DFT results

With r2SCAN meta-GGA, we obtain for V5NiRh2 (P-4m2) a largest atomic moment of 0.67 μB, a magnetisation of 0.24 T, a size of the spin polarisation at Fermi level of 22 % and a lead of parallel spins over the best other order of 23.9 meV per magnetic atom.

Calculations on Ba₃O₂ (R3̄m, rhombohedral) with r²SCAN+rVV10 yield a volume of 28 Å³ per atom.

Calculations on AcN (Fm3̄m, cubic) with r²SCAN+rVV10 yield a formation energy of -1.4 eV per atom.

Calculations on SnInLaCaO₆ (Pc, monoclinic) with r2SCAN meta-GGA yield a net magnetic moment of 0.0 μB per atom.